CaS6SnSr4 in C2/m
functional: EV93
remark: doubtful
hole mass (harmonic mean over directions): 2.704 m_e

CFN in Imm2
functional: r²SCAN+D3(BJ)
remark: doubtful
hole mass (harmonic mean over directions): 4.107 m_e

N2O in Pnma, at 6 GPa
functional: GLLB-SC
remark: doubtful
hole mass (harmonic mean over directions): 3.015 m_e

SeTe2 in P63mc, +3% uniaxial strain along [0001], other dimensions held
functional: DFT-LDA
remark: doubtful
hole mass (harmonic mean over directions): 0.362 m_e

BrCl3Cs3Cu2I in I-4m2
functional: r2SCAN meta-GGA
hole mass (harmonic mean over directions): 0.933 m_e

Ba2O9SrTiZr2 in P-3m1
functional: r2SCAN meta-GGA
remark: doubtful
hole mass (harmonic mean over directions): 1.252 m_e

C4H20B4Cl2N2O6 in P-1, at 3 GPa
functional: rVV10
remark: doubtful
hole mass (harmonic mean over directions): 5.244 m_e

Ge3Se2Te in P3m1
functional: MVS
hole mass (harmonic mean over directions): 0.407 m_e